DFT results

## Tl2InH3F6 [C2/m, no. 12]
HISS results
calculated band gap: 3.7 eV

## ilmenite TiNiO3
MACE-MPA-0 (machine-learned potential) results
remark: not the ground state
lowest optical phonon at the zone centre (negative if imaginary): 172.1 cm⁻¹

## L21 VNi2Al
DFT-LDA results
remark: doubtful: it includes the strain energy of another functional's geometry
energy of formation: -0.4 eV per atom

## intermetallic SrMgAg5 [I-4m2, no. 119], +1.5% [001] uniaxial strain, lateral dimensions fixed
hybrid DFT (HSE06) results
calculated band gap: 0.0 eV

## Pb3SnSeTe3 [P4/mmm], +2% biaxial strain in the (001) plane
optB88-vdW results
volume: 36 Å³ per atom

## marcasite-type OsN2
HSEsol results
volume: 9 Å³ per atom

## ordered Ba0.5Sr1.5Zn [P4mm, no. 99]
DFT (PBEsol) results
lowest optical phonon at the zone centre (negative if imaginary): 32.57 cm⁻¹

## rutile (TiO2), shear strain of +5.4% between the [110] and [001] directions
DFT (r2SCAN) results
mean electronic relative permittivity: 7.022
long-wavelength refractive index (mean over directions): 2.650
lab value: unstrained TiO2 (rutile, P42/mnm): electronic permittivity 7.33 (low temperature), refractive index 2.72 (average)

## intermetallic VCu3 [Fm-3m, no. 225]
rSCAN results
remark: doubtful: it includes the strain energy of another functional's geometry
energy of formation: 0.2 eV per atom

## rubidium tin indium fluoride (RbSnInF6) [P1, no. 1]
HSE06+BSE results
binding energy of the lowest direct exciton: 1.452 eV
energy of the lowest bright exciton: 3.760 eV
refractive index at 589 nm with excitons: 1.771

## cesium gallium telluride (CsGaTe2) [C2/c, no. 15]
DFT (r2SCAN) results
volume: 42 Å³ per atom

## NbOCl2Br [C2/m, no. 12]
OFR2 results
calculated band gap: 2.3 eV

## Be4SO3 [P-43m, no. 215]
r²SCAN+D4 results
static permittivity: 9

## barium hafnium lead oxide (Ba3Hf2PbO9) [P-3m1, no. 164]
r²SCAN+rVV10 results
calculated smallest direct gap: 3.783 eV

## ordered Mo0.25W0.75S3 [P4, no. 75]
r²SCAN+D3(BJ) results
energy of formation: -0.5 eV per atom

## ScZn2SbO6 [R3, no. 146], +3.6% uniaxial deformation along [0001]
r²SCAN+D3(BJ)-ATM results
calculated smallest direct gap: 3.226 eV

## ordered PbGe0.25Sn0.75 [Amm2, no. 38]
DFT-LDA results
volume: 34 Å³ per atom

## Ag3SbS2TeSe [P1, no. 1]
PET-OMAD-S (machine-learned potential) results
bulk modulus: 34 GPa

## intermetallic HfZnNiAl [P63mc, no. 186]
MACE-MPA-0 (machine-learned potential) results
bulk modulus: 140 GPa

## In2GaBSb2P2 [Pmm2]
hybrid DFT (HSE06) results
calculated band gap: 0.0 eV

## cesium beryllium arsenide (CsBe4As3) [P4/mmm, no. 123]
PET-OMAD-S (machine-learned potential) results
elastic constant C44: 33.75 GPa
Poisson's ratio (Hill average): 0.217
longitudinal speed of sound in a polycrystal: 4.606 km/s
transverse speed of sound in a polycrystal: 2.770 km/s
elastic Debye temperature: 347.2 K

## thallium indium sulfide (Tl7InS4) [P3m1, no. 156]
DFT (PBEsol) results
remark: doubtful: it relaxed to a cell whose proportions differ from the given one's by over 8%
volume: 28 Å³ per atom

## intermetallic CaAu5 [P6/mmm, no. 191]
r²SCAN+SOC results
density of states within about 0.2 eV of the Fermi level: 0.314 states/eV per atom

## intermetallic YGa [Cmcm, no. 63]
DFT (PBEsol) results
remark: doubtful
mean Fermi velocity: 2.679 10⁵ m/s